HSE06 on r2SCAN geometries run on amorphous In-Ga-Zn-O (In:Ga:Zn = 2:1:1), hydroxyl's H at interstitial H (charge +1) (remark: such values missed their lab check, which had only other elements; a learned potential made the glass; some sites aren't minima in HSE06; some sites include a lasting rearrangement of the glass) finished: size of the quadrupole coupling C_Q of ²H (mean over the 4 sites where its O is bonded to 1 In, 1 Ga and 1 Zn) = 0.165 MHz
B3LYP-D4/C-PCM run on the transition state in the aqueous oxidation of the Si-Si bond of SiH2(SiH3)-SiH3 (a cluster model of silicon) by H2SO5, 3 further explicit waters, etchant at 1 mol/L, its parts already together, one-step oxidation; at this point: 2 Si-O bonds form, Si-Si breaks, O-O breaks and 2 H transfers finished: distance between the central Si and the leaving Si = 2.454 Å, magnitude of the unstable-mode frequency = 572 cm^-1, silicon–oxygen separation along the forming bond = 2.620 Å, angle of the bond being formed to the leaving-group bond = 48 degrees
r2SCAN+rVV10 run on bulk MgCl2 in R-3m, etch reaction MgCl2(s) + 2 CH3CN(g) → MgCl2(CH3CN)2(g) finished: energy change of the overall reaction per etched atom = 0.72 eV
r2SCAN meta-GGA run on In-Zn-O in the amorphous phase (In:Zn at. ratio 1:3), Zn atom (bonded to 4 O; 3.82 Å from the defect) at an O vacancy holding one H (charge +1; as H on metal; the missing O was bonded to 1 In and 3 Zn; nearest metals Zn at 1.7 Å, In at 2.1 Å, Zn at 2.2 Å, Zn at 2.5 Å and Zn at 3.1 Å) (remark: such values missed their lab check; a learned potential made the glass) finished: C_Q(⁶⁷Zn) = -24.4 MHz, quadrupole asymmetry parameter η = 0.35